{"formula": "AsOF", "sg": "No. 4", "case": "neutral interstitial H (H_i), supercell size: 36 atoms", "xc": "DFT-LDA", "total spin moment per cell [μB]": 1, "maximum atom-resolved spin moment [μB]": 0.149}